Computed values

formula	symmetry	case	functional	result
SnPbK2O3	C2	(001) in-plane biaxial strain of +2%	SevenNet-l3i5 (machine-learned potential)	volume 23.1 Å³/atom
MoW2Ge3Si3	I4mm	(001) in-plane biaxial strain of +2%	PET-MAD-S 1.6 (machine-learned potential)	energy relative to the unstrained cell 14.62 meV/atom; mean in-plane stress, positive in tension 8.010 GPa